Calculated properties

Crystal; Case; Theory; Remark; Site-projected s spin magnetisation (PAW sphere) [electrons]; p-projected spin density integrated over the atomic PAW sphere [electrons]
InGaZnO4 in a low-density amorphous state at 4.75 g/cm³; "O atom (neighbours Zn at 1.88 Å (which has 3 O), Zn at 1.92 Å (4 O), In at 2.08 Å (6 O); 2.48 Å from the defect) with the most spin in its sphere at interstitial H (charge 0; as H on metal; nearest metals Zn at 1.6 Å, In at 2.1 Å, Zn at 3.2 Å, In at 3.5 Å and Ga at 3.6 Å)"; DFT (r2SCAN); "a learned potential made the glass; the structure isn't a minimum in HSE06; this form is never the stable one in HSE06"; 0.005; 0.165